First-principles data

Within r²SCAN, an extra Be atom in amorphous Ta50C25N25 (relaxed from the largest voids, mean over sites) (remark: a learned potential made the glass) is found to have a magnetic moment of Be (at the easiest hop's saddle) of 0 μB and a distance from Be to its nearest atom (at the easiest hop's saddle) of 1.61 Å.

Within r²SCAN, Be_i migration in TaSi2 (P6222, no. 180) is found to have a magnetic moment of Be (at the transition state) of 0 μB, a relaxation volume (at the transition state) of 10.9 Å³, a shortest Be-Si distance (at the transition state) of 2.03 Å and a shortest Be-Ta distance (at the transition state) of 2.37 Å.

Within r²SCAN, interstitially incorporated Be in amorphous Ru80P20 (seeded in the largest open-volume sites and relaxed, site-averaged) (remark: a learned potential made the glass) is found to have a magnetic moment of Be (at rest) of 0 μB and a distance from Be to its nearest atom (at rest) of 2.27 Å.

Within r²SCAN, Be on Ru's site in amorphous Ru37Ta37N26 (mean over sites) (remark: a learned potential made the glass) is found to have a magnetic moment of Be of 0 μB and a distance from Be to its nearest atom of 2.03 Å.

substitutional beryllium on an tungsten site in a-W50Si20N30 (average over sites) was studied in r²SCAN (remark: a learned potential made the glass), where its magnetic moment of Be equals 0 μB and its distance from Be to its nearest atom equals 1.68 Å.

Within r²SCAN, Be_i migration in Hf (P63/mmc, no. 194) is found to have a magnetic moment of Be (at the transition state) of 0 μB, a relaxation volume (at the transition state) of 11.9 Å³ and a shortest Be-Hf distance (at the transition state) of 2.27 Å.